r2SCAN+rVV10 predicts that a polar o-phase (Pca21) ZrO$_2$ (001) film with 8 layers of metal ions and vacuum on both sides (c as the polar axis, 1×2 slab, 1 O²⁻ removed from the negative side and placed on the positive side in each 53 Å² cell) (remark: not checked against measurements) has a size of the in-plane polar shift between the cation and anion sublattices in the middle of the film of 0.009 Å.